Computed values

rhombohedral PtTe (R-3m), Cr replacing Pt, 1-in-14 replacement by HSE06 → near-Fermi-level density of states (DOS, window half-width ≈ 0.4 eV) 0.393 states/eV per atom, DOS spin polarization near E_F -2.05 %, total spin moment per cell 3.121 Bohr magnetons, highest spin moment of any atom 3.436 Bohr magnetons
triclinic Ge2SbSe3 (P-1), neutral interstitial Sb, 36-atom supercell, elemental reference states by mBEEF (remark: doubtful: it includes the strain energy of another functional's geometry) → formation energy 1.33 eV